Simulation summary

| compound | space group | system | theory | work function [eV] |
|---|---|---|---|---|
| Ir2Si | No. 225 | (111) facet | r2SCAN | 5.21 |